DFT results

zinc-blende SiGe; r2SCAN; elastic Debye temperature θ$_D$ 478.2 K
Mg$_2$CdHg$_2$S$_5$ (I$\bar{4}$m2); PBE+D3; elastic Debye temperature θ$_D$ 197.9 K
Cd$_4$ZnSe$_5$ (Cm); Stillinger-Weber (force field); elastic Debye temperature θ$_D$ 259.1 K
SnPb$_3$Te$_4$ (Pm$\bar{3}$m); PBE; elastic Debye temperature θ$_D$ 184.2 K
CsRbCd$_2$F$_6$ (Fm$\bar{3}$m); PET-MAD-S 1.6 (machine-learned potential); elastic Debye temperature θ$_D$ 290.0 K
In$_3$GaP$_4$ (Pm); r2SCAN; elastic Debye temperature θ$_D$ 328.6 K
HfSnS4 (Imma); PBEsol; elastic Debye temperature θ$_D$ 264.9 K
Y$_2$InCu (P4/mmm); SevenNet-l3i5 (machine-learned potential); elastic Debye temperature θ$_D$ 220.9 K
LuGaB$_4$ (Cmmm); SevenNet-l3i5 (machine-learned potential); elastic Debye temperature θ$_D$ 501.4 K
Ta$_2$N$_2$SeS (P4mm); r2SCAN; elastic Debye temperature θ$_D$ 352.9 K
Sn2AsP (P4/mmm); PET-OMAD-S (machine-learned potential); elastic Debye temperature θ$_D$ 281.0 K
Pb$_2$Si$_4$C$_3$Ge$_3$ (Cm); PET-OMat-S (machine-learned potential); elastic Debye temperature θ$_D$ 249.3 K
Te$_4$Se$_5$ (P1); SevenNet-l3i5+D3(BJ) (machine-learned potential); elastic Debye temperature θ$_D$ 122.5 K
Na$_4$CuPdF$_8$ (P$\bar{1}$); SevenNet-0 (machine-learned potential); elastic Debye temperature θ$_D$ 267.2 K
SnGeS$_3$Se (C2/m); r2SCAN; elastic Debye temperature θ$_D$ 307.4 K
RbSb2S4 (P-1); PET-MAD-S 1.6+D3(BJ) (machine-learned potential) (remark: doubtful: it relaxed to a cell whose proportions differ from the given one's by over 8%); elastic Debye temperature θ$_D$ 182.1 K
Ca$_2$BrCl$_3$ (Pm); PET-OMat-S (machine-learned potential); elastic Debye temperature θ$_D$ 237.9 K
In$_4$Sb$_2$AsP (P$\bar{4}$2m); PBE (remark: doubtful); elastic Debye temperature θ$_D$ 202.1 K
BaSr$_2$Zr$_3$O$_9$ (P$\bar{3}$m1); rigid-ion Morse (force field); elastic Debye temperature θ$_D$ 579.3 K
Zr$_3$TiO$_8$ (C222); MACE-MPA-0 (machine-learned potential); elastic Debye temperature θ$_D$ 413.1 K
MgZnO$_2$ (P4/mmm); PET-OMat-S (machine-learned potential); elastic Debye temperature θ$_D$ 635.0 K
AlIn2GaO6 (R3); SevenNet-l3i5 (machine-learned potential); elastic Debye temperature θ$_D$ 522.0 K
Th4As3PTe4 (I-42m); r2SCAN; elastic Debye temperature θ$_D$ 231.2 K
InAl$_2$GaO$_6$ (R3); SevenNet-l3i5 (machine-learned potential); elastic Debye temperature θ$_D$ 628.7 K